{"compound": "ScGa3O6 (scandium gallium oxide)", "space_group": "R3", "method": "LDA", "electron effective mass [m_e]": 0.32}
{"compound": "BN", "space_group": "P-6m2", "method": "GLLB-SC", "electron effective mass [m_e]": 0.82}
{"compound": "ordered In0.5Ga0.5Se", "space_group": "R3m", "method": "LDA", "remark": "doubtful: the gap is so narrow that the bands may be inverted", "electron effective mass [m_e]": 0.05}
{"compound": "Zn3SSeTe", "space_group": "P3m1", "method": "GGA-PBE", "electron effective mass [m_e]": 0.10}
{"compound": "Rb2Au2ICl5", "space_group": "P1", "method": "GGA-PBEsol", "electron effective mass [m_e]": 0.15}
{"compound": "InTeI", "space_group": "P21/c", "method": "PBE+D3(BJ)", "electron effective mass [m_e]": 1.07}
{"compound": "ordered W0.75Mo0.25O2", "space_group": "Imm2", "method": "LDA", "electron effective mass [m_e]": 0.63}
{"compound": "BaCa3F4Cl4", "space_group": "I4mm", "method": "r²SCAN", "electron effective mass [m_e]": 0.64}
{"compound": "Ta5NbO15 (tantalum niobium oxide)", "space_group": "P1", "method": "GGA-PBE", "electron effective mass [m_e]": 2.68}
{"compound": "CdGaAlTe4 (cadmium gallium aluminum telluride)", "space_group": "C2", "method": "LDA", "remark": "doubtful", "electron effective mass [m_e]": 0.48}
{"compound": "BiSbSTe2", "space_group": "R3m", "system": "2D sheet, 2-layer stack", "method": "PBE+D3(BJ)", "electron effective mass [m_e]": 0.09}
{"compound": "Na6O2BrCl", "space_group": "Fm-3m", "method": "GGA-PBEsol", "electron effective mass [m_e]": 0.32}
{"compound": "CsPbBr2Cl", "space_group": "P4/mmm", "method": "GGA-PBEsol", "electron effective mass [m_e]": 0.19}
{"compound": "SnSiGeO6", "space_group": "P1", "method": "GGA-PBE", "electron effective mass [m_e]": 0.50}
{"compound": "SnSi2GeO8", "space_group": "Pm", "method": "GGA-PBE", "electron effective mass [m_e]": 0.31}
{"compound": "Hf2TiS6", "space_group": "C2/m", "method": "PBE+D3(BJ)", "remark": "doubtful", "electron effective mass [m_e]": 0.65}
{"compound": "BiBr3 (bismuth bromide)", "space_group": "P-31m", "system": "2D sheet, 1 monolayer", "method": "PBE+D3(BJ)", "electron effective mass [m_e]": 0.50}
{"compound": "Mo4S3Te2Se3", "space_group": "Pm", "method": "LDA", "remark": "doubtful", "electron effective mass [m_e]": 0.53}
{"compound": "beta-ZrNCl", "system": "2D sheet, 2-layer stack", "method": "vdW-DF-cx", "electron effective mass [m_e]": 0.58}
{"compound": "LaYCl6 (lanthanum yttrium chloride)", "space_group": "P-6", "method": "GGA-PBEsol", "electron effective mass [m_e]": 2.42}
{"compound": "ordered Hf0.5Zr0.5Se2", "space_group": "P2/c", "system": "2D sheet, 1 monolayer", "method": "r²SCAN+D3(BJ)", "remark": "doubtful", "electron effective mass [m_e]": 0.38}
{"compound": "Na4H3F", "space_group": "Pm-3m", "method": "PW91", "electron effective mass [m_e]": 0.48}
{"compound": "Ba4Hf2ZrPbO12", "space_group": "I4/mmm", "method": "GGA-PBE", "electron effective mass [m_e]": 0.56}
{"compound": "InS (indium sulfide)", "space_group": "C2/m", "observed": "InS (orthorhombic, Pnnm): electron mass = 0.4 m_e", "method": "PBE+D3(BJ)", "electron effective mass [m_e]": 0.27}